Calculated properties

Crystal	Functional	Remark	Reaction energy for separately adsorbed reactants and products [eV]
reaction of Al(N(CH3)2)3* with ZrBr4* to Al(N(CH3)2)3Br* + ZrBr3* on the Al-terminated (110) face of D023 ZrAl3	rev-vdW-DF2	this method puts whole depositions too far uphill	0.85